Calculated properties

| compound | space group | system | method | remark | result |
|---|---|---|---|---|---|
| tetragonal Ni₅Mn₃ | I4/mmm, #139 | - | DFT-LDA | doubtful: it includes the strain energy of another functional's geometry | formation energy 0.17 eV/atom |
| triclinic C₁₆H₄Br₄N₄ | P1̄, #2 | +3.6% biaxial (100) strain at constant perpendicular cell length | r2SCAN+D4 | - | calculated band gap 1.76 eV |